According to r²SCAN, AgTl2CrCl6 (C2/m) has a direction-averaged hole mass mh (harmonic mean) of 1.607 mₑ and a max. atomic spin moment ms of 2.942 Bohr magnetons.
According to HSE06, hexagonal SnMn(10-10) (No. 191) (12.3 Å slab) has a calculated VBM–CBM gap of 0.00 eV.